DFT results

crystal; case; functional; remark; Zr 3d5/2 binding energy shift relative to the substrate peak [eV]
hydroxylated m-ZrO2(-111) slab with 4.5 bridge-bonded OH per nm² of surface; "surface Zr atom (bonded to 6 O, and to O of the adsorbate; 1.7 Å below the adsorbate-free surface's top heavy atom) beside intact adsorbed acetone, adsorbate coverage of 0.75 per nm²"; PBEsol ΔSCF on r²SCAN+rVV10 geometries; "its lab check passed, but had no case like this; a bond of the surface opens; less sure for a transition metal in a compound"; -0.12